{"formula": "Hf3ZrNb2C3N3", "sg": "Pm, No. 6", "xc": "PET-OMat-S (machine-learned potential)", "bulk modulus [GPa]": 247}
{"formula": "InGaAlAs3", "case": "(10-10)-cut slab, film thickness ~7 Å, plane indexed on the ordered lattice", "xc": "r2SCAN", "ionization potential [eV]": 5.12}